Computed values

[GGA-PBEsol] ZrHfO4 (space group P-4m2), neutral Zr vacancy (V_Zr), calculated in a cell of 24 atoms: average displacement of first-nearest-neighbor atoms away from the defect site = 0.060 Å, largest displacement magnitude among host-lattice atoms = 0.305 Å
[GGA-PBEsol] Al4P3As (space group I-42m), neutral P-on-As antisite, under -0.5% of biaxial strain in the (001) plane, 40-atom cell: average displacement of first-nearest-neighbor atoms away from the defect site = -0.064 Å, largest displacement magnitude among host-lattice atoms = 0.064 Å
[GGA-PBEsol] TaNbN (space group P3m1), neutral Nb-on-Ta antisite (Nb_Ta), calculated in a cell of 27 atoms: average displacement of first-nearest-neighbor atoms away from the defect site = 0.021 Å, largest displacement magnitude among host-lattice atoms = 0.022 Å
[GGA-PBE] AlIn3P4 (space group P-43m), neutral Al-on-P antisite (Al_P), calculated in a cell of 32 atoms: average displacement of first-nearest-neighbor atoms away from the defect site = 0.093 Å, largest displacement magnitude among host-lattice atoms = 0.207 Å